{"compound": "Rh4CoAl5 intermetallic", "space_group": "P4/mmm", "method": "HSE06 hybrid DFT", "B_0 [GPa]": 198}
{"compound": "potassium silver cobalt chloride K2AgCoCl6", "space_group": "P-3m1", "method": "PET-OMat-S (machine-learned potential)", "B_0 [GPa]": 12}
{"compound": "zinc manganese titanium oxide ZnMn2TiO6", "space_group": "R3", "method": "GGA-PBEsol", "B_0 [GPa]": 176}
{"compound": "TaCuAl intermetallic", "space_group": "Imma", "method": "r2SCAN meta-GGA", "B_0 [GPa]": 184}